m-HfO2, titanium interstitial, charge -1, spin 1/2, about C1 symmetry, nucleus: Hf with 7 O at 2.03 to 2.27 Å, 5.09 Å from the atom with the most spin; DFT-HSE06 (remark: hardly checked against measurements for such a metal; the orbital term is left out, and may be large; the isotropic part lacks core polarization); principal ¹⁷⁷Hf hyperfine value (smallest in size): 7.98 MHz; principal ¹⁷⁷Hf hyperfine value (middle in size): 8.53 MHz; principal ¹⁷⁷Hf hyperfine value (largest in size): 8.83 MHz